According to PBEsol, monoclinic CoGe (#12) has a distance from cobalt to the closest atom in its first coordination shell of 2.351 Å and a d_max from Co to its first coordination shell of 2.662 Å.
According to PBE, C1 Hf2 N2 Ti1 (#44) has a volumetric mass density of 10.87 g/cm³, a mean distance to the closest neighbouring atom of 2.216 Å, a lattice parameter a of 3.173 Å, a b-axis lattice constant of 4.504 Å, a lattice parameter c of 9.513 Å and an average distance from the Ti site to its 6 nearest neighbors of 2.233 Å.